Calculated properties

Compound; Symmetry; System; Functional; Remark; Result
As₂GaIn; R3̄m; -; vdW-DF-cx; doubtful: it includes the strain energy of another functional's geometry; formation enthalpy -0.09 eV per atom
NbTaW₃; I4mm; -; rev-vdW-DF2; -; near-Fermi-level density of states (DOS, window half-width ≈ 0.2 eV) 0.505 states/eV per atom
B₄Zr₃; Immm; on the lattice of Nb3B4; r²SCAN; -; "nearest-neighbor distance averaged over all atoms 2.056 Å; average distance from the Zr site to the atoms in its nearest-neighbour shell 2.444 Å"
Fe₂Pt₃; I4/mmm; -; AM05; -; magnetization M 1.39 Bohr magnetons per atom